Experiment gives GdCl3 (P63/m) a Curie-Weiss temperature of 2.6 K. According to r2SCAN+rVV10, GdCl3 (space group Cmcm) has a TCW of 0.92 K.
According to r²SCAN, RaMn2Sb2 (radium manganese antimonide) (space group I4/mmm, tetragonal) has a TCW of -1730 K and a max. magnon speed of 30 km s⁻¹.
According to r2SCAN+U+rVV10, MgV3I8 (magnesium vanadium iodide) (space group C2/m, monoclinic) has a TCW of 6.0 K.
According to r²SCAN, intermetallic La2Bi (space group I4/mmm, tetragonal) has a TCW of 195 K.
According to r²SCAN, Cu2FeGeSe4 (space group I-42m, tetragonal) has a TCW of -118 K.
At the r²SCAN level, TlGd(SeO4)2 (space group P-3m1) shows a TCW of -0.64 K.
According to r2SCAN+U, Ag2FeInO4 (silver iron indium oxide) (space group P-3m1, trigonal) has a TCW of -107 K.
According to r²SCAN, Mg2Al3TiS8 (magnesium aluminum titanium sulfide) (space group R-3m, rhombohedral) has a TCW of -10 K.